Formula; Case; Functional; Remark; log10 of the HPL rate constant k∞ in s⁻¹ at 200 °C; log10 of the HPL rate constant k∞ in s⁻¹ at 300 °C; log10 of the HPL rate constant k∞ in s⁻¹ at 400 °C
gas-phase reaction AlCl2(NHiPr) → AlHCl2 + HN=CMe2; -; transition-state theory on ωB97M(2)//PBE0-D3(BJ); "not checked against measurements; the saddle lies below the separated products"; -2.0; 0.7; 2.6
the gas-phase reaction Mo(NtBu)2(StBu)2 → Mo(NtBu)2(SH)(StBu) + Me2C=CH2; -; transition-state theory on ωB97M(2)//ωB97M-V; not checked against measurements; -9.8; -5.6; -2.6
gas-phase reaction TeH(tBu) → TeH2 + Me2C=CH2; -; transition-state theory on PBE0-D3(BJ); not checked against measurements; -5.1; -1.7; 0.7
gas-phase reaction TiCl3(OtBu) → TiCl3(OH) + Me2C=CH2; -; transition-state theory on ωB97M-V//PBE0-D3(BJ); not checked against measurements; -3.7; -0.7; 1.5
the gas-phase reaction WO2HI → WO2 + HI; -; transition-state theory on r2SCAN-D4//PBE0-D3(BJ); "not checked against measurements; the saddle lies below the separated products"; -24.7; -17.5; -12.5
gas-phase reaction Sb(NMe2)3 → SbH(NMe2)2 + MeN=CH2; -; transition-state theory on ωB97M(2)//PBE0-D3(BJ); not checked against measurements; -14.4; -9.5; -6.1
gas-phase reaction P(nPr)3 → PH(nPr)2 + propene; -; transition-state theory on CCSD(T)//PBE0-D3(BJ); not checked against measurements; -19.4; -13.5; -9.4
gas-phase reaction La(NEtMe)3 → LaH(NEtMe)2 + MeN=CHMe; -; transition-state theory on r2SCAN-D4//PBE0-D3(BJ); "not checked against measurements; the saddle lies below the separated products"; 0.6; 4.0; 6.0
gas-phase reaction Ti(vinyl)(OMe)3 → TiH(OMe)3 + C2H2; -; transition-state theory on ωB97M(2)//PBE0-D3(BJ); not checked against measurements; -9.4; -5.4; -2.5
gas-phase reaction Al(NHtBu)3 → Al(NH2)(NHtBu)2 + Me2C=CH2; -; transition-state theory on ωB97M-V//PBE0-D3(BJ); not checked against measurements; -16.9; -11.5; -7.8
gas-phase reaction As(OEt)3 → AsH(OEt)2 + MeCHO; -; transition-state theory on CCSD(T)//PBE0-D3(BJ); not checked against measurements; -11.4; -7.2; -4.2
gas-phase reaction Lu(NEtMe)3 → LuH(NEtMe)2 + MeN=CHMe; -; transition-state theory on r2SCAN-D4//PBE0-D3(BJ); "not checked against measurements; the saddle lies below the separated products"; 0.0; 3.6; 6.2
gas-phase reaction ZnH(NEt2) → Zn + HNEt2; -; transition-state theory on ωB97M-V//PBE0-D3(BJ); "not checked against measurements; spin-contaminated"; -16.1; -10.9; -7.3
the gas-phase reaction Se(OiPr)2 → Se(OH)(OiPr) + propene; -; transition-state theory on r2SCAN-D4//PBE0-D3(BJ); not checked against measurements; -8.1; -4.2; -1.5
gas-phase reaction Ti(NEt2)(OMe)3 → TiH(OMe)3 + EtN=CHMe; -; transition-state theory on PBE0-D3(BJ); not checked against measurements; -7.8; -4.2; -1.7
gas-phase reaction Si(vinyl)(OMe)3 → SiH(OMe)3 + C2H2; -; transition-state theory on ωB97M-V//PBE0-D3(BJ); not checked against measurements; -28.9; -21.5; -16.3
gas-phase reaction AlH2(iPr) → AlH + C3H8; -; transition-state theory on PBE0-D3(BJ); not checked against measurements; -11.4; -7.2; -4.2
gas-phase reaction ZnH(iPr) → ZnH2 + propene; -; transition-state theory on r2SCAN-D4//PBE0-D3(BJ); not checked against measurements; -5.2; -2.0; 0.3
gas-phase reaction AlH2(NiPr2) → AlH + HNiPr2; -; transition-state theory on ωB97M-V//PBE0-D3(BJ); "not checked against measurements; the program warned about an electronic state"; -17.7; -12.3; -8.5
gas-phase reaction InH2(hmds) → InH + SiMe3(NHSiMe3); hmds: bis(trimethylsilyl)amido; transition-state theory on CCSD(T)//PBE0-D3(BJ); not checked against measurements; -7.2; -3.7; -1.1
gas-phase reaction AlH2(iPr) → AlH3 + propene; -; transition-state theory on CCSD(T)//PBE0-D3(BJ); not checked against measurements; -0.7; 1.7; 3.3
gas-phase reaction P(iPr)3 → PH(iPr)2 + propene; -; transition-state theory on ωB97M(2)//PBE0-D3(BJ); not checked against measurements; -20.1; -14.2; -10.1
gas-phase reaction B(NHtBu)3 → B(NH2)(NHtBu)2 + Me2C=CH2; -; transition-state theory on ωB97M-V//PBE0-D3(BJ); not checked against measurements; -18.4; -12.9; -9.1
gas-phase reaction PH2(OMe) → PH3 + HCHO; -; transition-state theory on PBE0-D3(BJ); not checked against measurements; -20.1; -14.3; -10.2